Relaxed structures from a DFT study of interstitial H near the interface of Al2O3 on In-terminated InP(001)

They can include metastable forms and reference structures, such as a clean host or a free molecule. Learned potentials proposed many of the starting structures, and made any amorphous part.

A periodic cell (Al58H3In56O98P48, net moment 1 μB), relaxed in r2SCAN:
263
Lattice="11.8136 0 0 0 11.8136 0 0.3338 0.4991 31.6408" pbc="T T T"
In 0.528 0.13 0.053
In 8.984 3.027 0.106
O 7.893 10.843 0.101
In 2.787 3.328 0.204
In 11.501 6.3 0.155
In 6.054 0.021 0.411
In 8.927 9.227 0.907
In 2.93 9.046 1.005
P 4.565 4.789 1.489
P 7.405 1.771 1.672
P 10.252 4.652 1.659
P 1.567 1.723 1.797
P 7.304 7.497 1.758
P 10.645 10.794 1.842
P 1.329 7.383 1.875
P 4.535 10.63 2.03
In 11.749 3.147 3.088
In 5.911 3.308 3.097
In 8.932 0.29 3.183
In 3.091 6.017 3.202
In 8.838 6.11 3.242
In 0.047 9.139 3.305
In 2.977 0.341 3.382
In 5.966 8.987 3.366
P 4.561 1.806 4.711
P 10.325 1.758 4.722
P 7.376 4.659 4.731
P 10.332 7.634 4.702
P 7.474 10.587 4.688
P 4.4 7.587 4.787
P 1.549 10.582 4.793
P 1.238 4.396 4.964
H 0.389 3.591 5.813
In 6.001 0.261 6.173
In 11.838 0.279 6.187
In 8.884 3.229 6.218
In 5.953 6.159 6.223
In 11.802 6.255 6.249
In 8.908 9.131 6.208
In 3.092 3.167 6.272
In 3.013 9.132 6.272
P 1.536 1.71 7.701
P 7.438 1.73 7.704
P 4.495 4.697 7.726
P 10.354 4.713 7.708
P 1.521 7.659 7.723
P 7.427 7.655 7.687
P 4.511 10.623 7.692
P 10.386 10.6 7.685
In 2.999 0.241 9.184
In 8.916 0.252 9.175
In 5.965 3.204 9.188
In 11.859 3.213 9.151
In 2.992 6.157 9.179
In 8.888 6.181 9.183
In 5.956 9.125 9.173
In 11.84 9.13 9.184
P 10.402 1.726 10.647
P 1.5 4.702 10.643
P 4.491 7.619 10.644
P 4.472 1.736 10.65
P 7.43 4.7 10.658
P 10.386 7.633 10.663
P 1.502 10.596 10.659
P 7.442 10.586 10.652
In 5.985 0.281 12.111
In 2.983 3.227 12.097
In 8.937 3.232 12.102
In 2.964 9.071 12.076
In 8.904 9.1 12.131
In 11.851 0.249 12.168
In 5.973 6.168 12.158
In 11.853 6.158 12.162
P 4.465 10.555 13.474
P 1.497 1.798 13.596
P 7.463 1.783 13.572
P 4.473 4.67 13.591
P 10.397 4.659 13.644
P 1.513 7.65 13.635
P 10.345 10.571 13.629
P 7.492 7.601 13.651
In 3.031 0.26 14.904
In 5.987 9.185 14.972
In 8.912 0.316 15.078
In 5.939 3.19 15.074
In 2.995 6.129 15.059
In 11.762 9.042 15.127
In 11.838 3.203 15.188
In 8.948 6.089 15.181
P 4.636 1.478 16.445
P 4.61 7.595 16.44
P 1.414 10.749 16.366
P 7.28 10.777 16.471
P 7.425 4.58 16.642
P 1.562 4.707 16.6
P 10.404 1.657 16.671
P 10.491 7.457 16.746
In 2.971 9.127 17.446
In 8.816 9.127 17.545
In 3.037 2.934 17.651
In 6.316 6.438 17.963
In 0.325 0.42 18.186
In 8.834 2.995 18.18
O 1.485 7.956 18.351
In 6.033 0.349 18.456
In 0.473 6.165 18.47
O 7.29 8.114 18.599
O 1.498 2.023 18.776
O 7.767 1.399 19.142
O 4.427 3.305 19.148
H 9.592 4.079 19.296
O 2.651 10.154 19.303
O 8.598 10.245 19.362
O 4.293 0.671 19.747
O 3.339 5.973 19.66
Al 1.29 9 19.738
O 5.606 10.239 19.805
O 0.672 4.584 19.908
Al 7.115 9.296 19.921
Al 4.566 4.811 19.991
O 6.041 5.817 19.961
O 11.391 9.331 19.979
O 11.523 11.776 20.11
Al 1.088 2.905 20.233
Al 10.076 10.655 20.326
Al 3.952 10.836 20.319
O 11.699 6.932 20.62
Al 4.346 2.218 20.737
Al 7.928 1.405 20.953
O 11.372 2.457 20.993
O 6.215 2.16 21.117
Al 3.043 6.789 21.137
O 2.233 8.313 21.087
O 2.562 2.914 21.22
O 9.494 0.442 21.334
Al 0.402 5.48 21.395
O 7.121 8.227 21.381
Al 6.16 6.706 21.534
Al 10.931 8.327 21.489
O 4.715 4.001 21.578
O 9.536 9.54 21.606
O 8.492 3.048 21.693
Al 11.337 0.794 21.807
O 3.154 10.625 21.983
Al 10.219 3.244 22.126
Al 6.653 3.661 22.118
O 2.068 5.629 22.131
O 4.496 6.888 22.131
O 7.261 11.933 22.128
O 4.233 1.152 22.334
O 10.878 4.873 22.397
O 1.209 0.886 22.543
O 6.873 5.426 22.545
Al 3.024 4.054 22.584
O 9.825 7.373 22.621
Al 2.127 9.234 22.618
Al 8.434 8.557 22.675
O 0.306 9.045 22.667
Al 5.909 1.05 22.801
Al 8.909 11.502 23.006
Al 2.819 12.107 22.994
O 10.804 11.453 23.215
O 10.933 2.272 23.431
O 6.443 2.659 23.566
Al 10.194 6.009 23.643
O 1.567 3.702 23.756
O 2.845 8.081 23.781
O 4.105 4.718 23.869
O 8.501 9.969 23.857
Al 0.998 2.015 23.953
Al 3.775 6.537 23.973
O 7.572 7.689 24.015
Al 11.734 10.207 23.974
O 8.762 1.103 24.146
Al 7.162 6.006 24.244
O 1.752 10.316 24.229
O 8.876 5.176 24.433
O 2.749 1.203 24.54
O 6.088 0.415 24.573
O 11.674 6.34 24.586
Al 7.26 1.724 24.797
O 5.28 6.83 24.843
Al 1.134 5.08 24.864
Al 10.236 1.615 25.086
Al 2.365 8.956 25.247
Al 8.136 8.939 25.285
O 12.023 1.402 25.405
Al 4.993 4.504 25.377
O 6.728 4.738 25.409
O 2.569 5.933 25.381
O 10.959 9.544 25.405
O 6.326 9.551 25.568
O 9.412 7.571 25.744
Al 8.464 4.112 25.88
Al 11.33 7.745 25.866
O 10.161 3.299 25.962
Al 5.377 8.15 26.038
Al 6.044 11.222 26.042
Al 3.657 1.358 26.057
O 4.58 2.921 26.123
O 7.769 2.484 26.244
O 1.006 4.253 26.445
O 1.21 8.296 26.378
O 3.699 8.726 26.357
O 9.693 0.445 26.475
O 4.529 11.774 26.736
O 8.554 9.705 26.891
Al 10.233 10.5 26.878
Al 0.724 0.95 26.988
O 4.473 5.288 26.994
Al 2.592 5.058 27.138
Al 11.373 3.567 27.233
O 11.069 6.513 27.19
Al 9.304 6.627 27.227
O 6.541 7.437 27.223
O 12.04 11.147 27.227
O 2.364 1.41 27.304
O 8.624 5.029 27.417
O 6.905 12.064 27.391
Al 8.393 1.264 27.579
Al 2.573 8.056 27.742
Al 4.795 3.608 27.886
O 11.513 1.971 28.034
O 1.902 6.395 28.103
Al 5.54 6.3 28.244
Al 7.627 8.84 28.245
O 3.054 3.764 28.366
O 10.785 9.411 28.411
O 4.134 7.51 28.53
Al 5.361 12.119 28.522
O 4.867 2.033 28.612
O 6.146 4.597 28.626
Al 12.061 6.112 28.553
O 8.821 7.458 28.648
O 6.051 9.672 28.604
O 8.562 2.651 28.746
O 11.648 4.408 28.814
Al 0.393 10.34 28.761
Al 3.05 1.888 28.935
Al 7.879 4.231 28.878
O 1.982 9.492 28.85
O 9.203 12.099 29.023
O 3.665 11.911 29.338
Al 10.65 1.2 29.408
Al 5.151 8.53 29.556
Al 9.988 8.387 29.668
O 11.458 7.103 29.797
O 8.445 9.524 29.756
O 6.13 7.084 29.89
O 11.789 11.689 29.887
Al 3.003 10.468 29.974
Al 8.034 11.195 29.988
O 6.431 12.001 30.004
O 1.728 2.13 30.136
Al 0.565 3.478 30.166
O 8.169 4.83 30.557
O 10.912 2.46 30.718
O 4.152 9.334 30.715
H 4.283 2.965 30.861
O 1.283 4.729 31.181
O 10.356 8.434 31.422
O 2.097 10.8 31.437
In 6.844 6.199 31.594

A periodic cell (Al58H3In56O98P48, charge +1), relaxed in r2SCAN:
263
Lattice="11.8136 0 0 0 11.8136 0 0.3338 0.4991 31.6408" pbc="T T T"
In 0.513 0.14 0.045
In 8.97 3.018 0.097
In 11.518 6.272 0.137
O 7.863 10.846 0.1
In 2.743 3.276 0.177
In 6.032 0.037 0.399
In 8.892 9.205 0.846
In 2.933 9.077 0.987
P 4.483 4.766 1.491
P 7.395 1.77 1.677
P 10.271 4.628 1.654
P 1.532 1.71 1.817
P 1.348 7.401 1.831
P 7.298 7.475 1.759
P 10.633 10.748 1.802
P 4.54 10.636 2.035
In 8.955 0.262 3.126
In 11.816 3.226 3.138
In 5.827 3.268 3.058
In 3.065 6.074 3.191
In 8.868 6.09 3.203
In 0.034 9.108 3.281
In 2.959 0.324 3.374
In 5.97 8.987 3.353
P 10.386 1.739 4.694
P 4.533 1.778 4.727
P 1.548 4.616 4.666
P 7.303 4.678 4.658
P 10.352 7.579 4.697
P 7.499 10.57 4.671
P 4.413 7.585 4.773
P 1.531 10.558 4.781
In 8.496 2.851 5.859
In 0.157 6.203 6.107
In 5.947 0.176 6.157
In 11.835 0.23 6.213
In 2.999 3.184 6.206
In 5.911 6.134 6.247
In 8.921 9.085 6.189
In 3.001 9.11 6.258
H 9.796 4.047 7.074
P 7.376 1.648 7.733
P 1.527 1.702 7.676
P 4.448 4.658 7.704
P 1.535 7.631 7.71
P 7.424 7.629 7.67
P 4.494 10.576 7.699
P 10.382 10.554 7.68
P 10.621 4.885 7.877
In 3.01 0.243 9.175
In 8.945 0.21 9.182
In 5.932 3.213 9.184
In 3.009 6.151 9.187
In 8.884 6.236 9.231
In 5.967 9.104 9.182
In 11.86 9.104 9.18
In 0.137 3.148 9.25
P 7.446 4.681 10.634
P 4.504 7.606 10.65
P 1.514 10.59 10.642
P 4.479 1.725 10.653
P 10.402 1.703 10.658
P 1.544 4.704 10.686
P 10.409 7.645 10.694
P 7.448 10.574 10.653
In 5.994 0.273 12.122
In 3.015 3.217 12.136
In 8.941 3.224 12.115
In 2.974 9.069 12.078
In 11.866 0.227 12.182
In 11.867 6.148 12.194
In 5.993 6.155 12.163
In 8.914 9.107 12.158
P 4.474 10.549 13.477
P 1.505 1.789 13.599
P 7.469 1.776 13.577
P 4.502 4.668 13.607
P 1.527 7.652 13.641
P 10.357 10.569 13.645
P 10.401 4.649 13.651
P 7.502 7.593 13.654
In 3.042 0.253 14.915
In 5.996 9.18 14.981
In 8.921 0.315 15.094
In 5.956 3.184 15.098
In 3.01 6.13 15.069
In 11.774 9.037 15.146
In 11.846 3.194 15.202
In 8.958 6.086 15.195
P 4.618 7.595 16.449
P 1.425 10.748 16.373
P 4.642 1.474 16.453
P 7.286 10.775 16.475
P 1.571 4.707 16.6
P 10.412 1.653 16.683
P 7.44 4.58 16.655
P 10.498 7.455 16.754
In 2.98 9.128 17.462
In 8.824 9.128 17.558
In 3.041 2.931 17.659
In 6.325 6.438 17.973
In 0.337 0.413 18.2
In 8.845 2.993 18.197
O 1.482 7.964 18.351
In 6.034 0.349 18.472
In 0.49 6.165 18.479
O 7.291 8.12 18.604
O 1.495 2.029 18.779
O 7.767 1.403 19.148
O 4.427 3.314 19.151
H 9.606 4.084 19.301
O 2.643 10.163 19.307
O 8.593 10.255 19.365
O 3.329 5.98 19.662
Al 1.281 9.005 19.742
O 4.287 0.68 19.75
O 5.602 10.249 19.802
O 0.669 4.59 19.913
Al 7.112 9.303 19.925
Al 4.559 4.82 19.995
O 6.034 5.825 19.967
O 11.379 9.337 19.975
O 11.521 11.781 20.119
Al 1.084 2.91 20.239
Al 10.07 10.664 20.332
Al 3.944 10.846 20.324
O 11.701 6.942 20.623
Al 4.343 2.227 20.743
Al 7.924 1.413 20.962
O 11.367 2.465 20.997
O 6.211 2.168 21.122
Al 3.038 6.798 21.141
O 2.229 8.324 21.088
O 2.559 2.922 21.222
O 9.49 0.451 21.34
Al 0.398 5.489 21.4
O 7.114 8.237 21.386
Al 6.156 6.715 21.539
Al 10.923 8.334 21.491
O 4.711 4.01 21.581
O 9.53 9.55 21.612
O 8.487 3.057 21.695
Al 11.331 0.804 21.814
O 3.149 10.635 21.986
Al 10.213 3.254 22.127
Al 6.648 3.67 22.121
O 2.065 5.639 22.135
O 4.491 6.897 22.134
O 7.257 11.942 22.136
O 4.229 1.162 22.338
O 10.873 4.882 22.399
O 1.202 0.896 22.547
Al 3.02 4.062 22.587
O 6.87 5.435 22.55
O 9.817 7.382 22.624
Al 2.121 9.245 22.62
Al 8.427 8.568 22.681
O 0.3 9.057 22.666
Al 5.904 1.06 22.807
Al 8.902 11.513 23.014
Al 2.813 12.117 22.996
O 10.797 11.466 23.226
O 10.926 2.283 23.435
O 6.438 2.672 23.571
Al 10.188 6.017 23.644
O 1.561 3.713 23.759
O 2.84 8.09 23.783
O 4.099 4.729 23.87
O 8.495 9.98 23.865
Al 0.991 2.027 23.955
Al 3.771 6.547 23.97
O 7.563 7.701 24.022
Al 11.729 10.216 23.975
O 8.753 1.114 24.156
Al 7.162 6.014 24.248
O 1.745 10.326 24.232
O 8.873 5.189 24.444
O 2.741 1.214 24.543
O 6.08 0.429 24.581
O 11.668 6.353 24.586
Al 7.252 1.739 24.805
Al 1.128 5.093 24.863
O 5.272 6.834 24.851
Al 10.229 1.626 25.088
Al 2.36 8.966 25.249
Al 8.13 8.95 25.292
O 12.016 1.423 25.411
Al 4.987 4.525 25.378
O 6.724 4.751 25.417
O 2.564 5.941 25.383
O 10.952 9.555 25.407
O 6.322 9.562 25.582
O 9.401 7.585 25.753
Al 8.454 4.124 25.89
Al 11.322 7.757 25.865
O 10.148 3.307 25.97
Al 5.373 8.157 26.04
Al 6.038 11.235 26.047
Al 3.651 1.374 26.054
O 4.569 2.941 26.127
O 7.756 2.496 26.258
O 0.998 4.267 26.448
O 1.204 8.306 26.382
O 3.695 8.737 26.36
O 9.688 0.461 26.487
O 4.525 11.793 26.744
O 8.552 9.717 26.902
Al 10.229 10.512 26.876
Al 0.72 0.962 26.988
O 4.466 5.305 27.001
Al 2.586 5.07 27.132
Al 11.367 3.576 27.229
O 11.06 6.52 27.185
Al 9.296 6.633 27.229
O 6.532 7.449 27.239
O 12.032 11.16 27.228
O 2.358 1.426 27.305
O 8.612 5.038 27.433
O 6.898 12.076 27.399
Al 8.383 1.281 27.586
Al 2.569 8.068 27.741
Al 4.785 3.628 27.886
O 11.516 1.985 28.046
O 1.904 6.406 28.102
Al 5.525 6.314 28.25
Al 7.639 8.845 28.256
O 3.043 3.779 28.373
O 10.786 9.415 28.414
Al 12.062 6.12 28.537
O 4.13 7.531 28.538
Al 5.352 12.149 28.517
O 4.862 2.058 28.619
O 6.129 4.614 28.64
O 6.08 9.681 28.638
O 8.822 7.461 28.658
O 8.548 2.667 28.773
O 11.632 4.421 28.812
O 1.981 9.508 28.85
Al 0.391 10.348 28.756
Al 3.044 1.905 28.928
Al 7.858 4.247 28.894
O 9.186 12.108 29.03
O 3.658 11.935 29.336
Al 10.638 1.201 29.403
Al 5.152 8.544 29.562
Al 10.003 8.38 29.668
O 11.475 7.111 29.789
O 8.465 9.527 29.783
O 6.106 7.085 29.917
O 11.783 11.698 29.884
Al 3 10.489 29.963
Al 8.011 11.196 29.979
O 6.417 12.023 30.002
O 1.735 2.155 30.154
Al 0.544 3.483 30.152
O 8.11 4.832 30.601
O 10.903 2.459 30.719
O 4.154 9.363 30.711
H 4.312 2.934 30.905
O 1.259 4.728 31.183
O 10.354 8.394 31.429
O 2.1 10.829 31.431
In 6.792 6.208 31.621

A periodic cell (Al58H3In56O98P48, charge +1), relaxed in r2SCAN:
263
Lattice="11.8136 0 0 0 11.8136 0 0.3338 0.4991 31.6408" pbc="T T T"
In 0.549 0.158 0.025
In 8.986 3.039 0.055
In 11.539 6.268 0.142
In 2.787 3.29 0.192
O 7.847 10.88 0.187
In 5.951 0.061 0.386
In 8.902 9.185 0.845
In 2.927 9.068 0.989
P 4.497 4.774 1.529
P 7.319 1.849 1.607
P 10.248 4.639 1.641
P 1.574 1.69 1.798
P 1.341 7.402 1.84
P 7.299 7.474 1.759
P 10.661 10.776 1.826
P 4.526 10.63 2.042
In 8.676 0.073 2.815
In 0.043 3.239 3.043
In 5.834 3.299 3.147
In 3.057 6.083 3.22
In 8.835 6.076 3.235
In 11.833 9.081 3.316
In 2.955 0.31 3.403
In 5.96 8.978 3.358
P 4.515 1.776 4.738
P 1.534 4.615 4.655
P 7.352 4.636 4.719
P 10.341 7.554 4.703
P 7.487 10.577 4.675
P 4.423 7.576 4.782
P 1.549 10.509 4.781
P 10.552 1.893 4.882
H 11.351 2.784 5.656
In 5.963 0.227 6.173
In 2.975 3.179 6.217
In 5.93 6.117 6.243
In 11.868 6.098 6.164
In 8.923 9.066 6.191
In 0.075 0.136 6.265
In 8.775 3.204 6.267
In 2.998 9.066 6.288
P 1.527 1.681 7.698
P 7.397 1.663 7.722
P 4.449 4.644 7.7
P 10.356 4.661 7.67
P 1.493 7.575 7.692
P 7.418 7.626 7.671
P 10.359 10.53 7.702
P 4.498 10.574 7.684
In 3.015 0.227 9.186
In 8.909 0.21 9.196
In 5.931 3.181 9.187
In 11.838 3.17 9.158
In 2.985 6.122 9.18
In 8.914 6.161 9.16
In 5.952 9.09 9.18
In 11.846 9.06 9.183
P 1.486 4.666 10.634
P 7.434 4.677 10.62
P 4.482 7.586 10.637
P 1.501 10.565 10.629
P 4.47 1.71 10.662
P 10.39 1.69 10.651
P 10.384 7.596 10.669
P 7.43 10.55 10.657
In 5.983 0.255 12.126
In 2.97 3.202 12.104
In 8.923 3.21 12.098
In 5.978 6.137 12.147
In 2.96 9.049 12.071
In 8.901 9.069 12.138
In 11.853 0.21 12.165
In 11.853 6.122 12.171
P 4.458 10.53 13.475
P 1.489 1.769 13.592
P 7.458 1.763 13.574
P 4.472 4.648 13.581
P 10.387 4.631 13.642
P 1.51 7.628 13.628
P 7.485 7.573 13.648
P 10.343 10.544 13.624
In 3.029 0.24 14.909
In 5.985 9.164 14.975
In 8.914 0.295 15.079
In 5.934 3.173 15.079
In 2.998 6.113 15.056
In 11.762 9.021 15.13
In 11.833 3.18 15.191
In 8.944 6.067 15.184
P 4.629 1.463 16.449
P 4.606 7.579 16.443
P 1.41 10.733 16.366
P 7.277 10.762 16.468
P 7.419 4.566 16.645
P 1.559 4.693 16.593
P 10.4 1.637 16.673
P 10.484 7.442 16.745
In 2.97 9.115 17.452
In 8.815 9.118 17.552
In 3.036 2.925 17.658
In 6.318 6.431 17.968
In 0.33 0.411 18.19
In 8.832 2.982 18.18
O 1.477 7.951 18.352
In 6.029 0.341 18.464
In 0.471 6.158 18.464
O 7.285 8.111 18.605
O 1.491 2.022 18.781
O 7.758 1.397 19.15
O 4.424 3.308 19.152
H 9.597 4.065 19.29
O 2.642 10.153 19.301
O 8.591 10.245 19.364
O 3.337 5.98 19.662
Al 1.278 8.997 19.739
O 4.288 0.676 19.755
O 5.6 10.243 19.803
O 0.666 4.589 19.909
Al 7.108 9.296 19.923
Al 4.562 4.816 19.993
O 6.04 5.818 19.968
O 11.379 9.336 19.977
O 11.515 11.78 20.113
Al 1.084 2.91 20.237
Al 10.066 10.66 20.328
Al 3.941 10.839 20.318
O 11.697 6.944 20.625
Al 4.342 2.224 20.743
Al 7.922 1.414 20.962
O 11.37 2.464 21.005
O 6.211 2.171 21.13
Al 3.04 6.797 21.137
O 2.229 8.321 21.088
O 2.558 2.923 21.223
O 9.489 0.453 21.34
Al 0.4 5.491 21.395
O 7.116 8.237 21.39
Al 6.158 6.714 21.536
Al 10.923 8.336 21.492
O 4.711 4.012 21.584
O 9.532 9.553 21.616
O 8.488 3.059 21.699
Al 11.334 0.796 21.8
O 3.145 10.639 21.983
Al 10.215 3.255 22.131
Al 6.651 3.676 22.122
O 2.066 5.639 22.133
O 4.493 6.899 22.134
O 7.26 11.952 22.149
O 4.229 1.167 22.345
O 10.876 4.885 22.398
O 1.2 0.899 22.549
Al 3.023 4.065 22.584
O 6.873 5.441 22.555
O 9.818 7.387 22.63
Al 2.122 9.246 22.615
Al 8.428 8.574 22.685
O 0.301 9.06 22.668
Al 5.905 1.071 22.812
Al 8.906 11.522 23.018
Al 2.812 12.119 22.996
O 10.801 11.474 23.225
O 10.924 2.302 23.452
O 6.442 2.683 23.578
Al 10.194 6.018 23.641
O 1.567 3.717 23.762
O 2.843 8.095 23.782
O 4.102 4.734 23.872
O 8.502 9.988 23.872
Al 0.984 2.035 23.951
Al 3.778 6.554 23.967
O 7.569 7.711 24.032
Al 11.732 10.223 23.972
O 8.759 1.115 24.174
O 1.748 10.331 24.231
Al 7.164 6.025 24.251
O 2.743 1.211 24.547
O 8.878 5.2 24.452
O 6.082 0.444 24.592
O 11.668 6.358 24.592
Al 7.257 1.751 24.812
O 5.279 6.844 24.849
Al 1.134 5.1 24.861
Al 10.232 1.642 25.101
Al 2.364 8.97 25.245
Al 8.137 8.962 25.3
O 12.019 1.433 25.415
Al 4.993 4.525 25.375
O 6.728 4.761 25.423
O 2.568 5.951 25.383
O 10.958 9.567 25.41
O 6.332 9.573 25.592
O 9.404 7.605 25.767
Al 8.458 4.14 25.898
Al 11.324 7.764 25.866
O 10.152 3.321 25.988
Al 5.381 8.165 26.039
Al 3.662 1.373 26.05
O 4.577 2.942 26.129
Al 6.051 11.246 26.052
O 7.762 2.509 26.267
O 1.005 4.278 26.45
O 1.209 8.313 26.382
O 3.701 8.744 26.357
O 9.697 0.478 26.515
O 4.537 11.797 26.754
O 8.56 9.737 26.915
Al 10.24 10.524 26.877
Al 0.734 0.97 26.986
O 4.469 5.309 26.997
Al 2.593 5.079 27.129
Al 11.38 3.586 27.234
O 11.059 6.534 27.194
Al 9.293 6.658 27.243
O 6.538 7.461 27.244
O 12.044 11.169 27.227
O 2.372 1.426 27.307
O 8.609 5.062 27.441
O 6.908 12.087 27.409
Al 8.388 1.298 27.603
Al 2.577 8.075 27.735
Al 4.791 3.633 27.884
O 11.535 1.994 28.048
O 1.91 6.414 28.104
Al 5.529 6.323 28.247
Al 7.652 8.881 28.277
O 3.05 3.784 28.374
O 10.796 9.43 28.421
Al 12.068 6.129 28.536
O 4.135 7.54 28.536
Al 5.366 12.152 28.518
O 4.875 2.064 28.625
O 6.126 4.624 28.643
O 8.828 7.496 28.674
O 6.087 9.693 28.656
O 8.545 2.69 28.785
O 11.65 4.429 28.819
O 1.993 9.514 28.847
Al 0.407 10.356 28.753
Al 3.06 1.909 28.925
Al 7.853 4.269 28.894
O 9.194 12.14 29.074
O 3.677 11.939 29.349
Al 10.667 1.211 29.405
Al 5.158 8.546 29.566
Al 10.026 8.397 29.678
O 11.471 7.104 29.797
O 8.483 9.56 29.828
O 6.106 7.087 29.921
O 11.804 11.705 29.883
Al 3.012 10.489 29.965
Al 8.038 11.231 30.042
O 6.434 12.031 30.011
O 1.755 2.159 30.15
Al 0.575 3.496 30.154
O 8.109 4.86 30.595
O 10.93 2.469 30.719
O 4.16 9.362 30.717
H 4.343 2.929 30.918
O 1.291 4.73 31.197
O 10.418 8.441 31.43
O 2.101 10.822 31.427
In 6.777 6.21 31.631
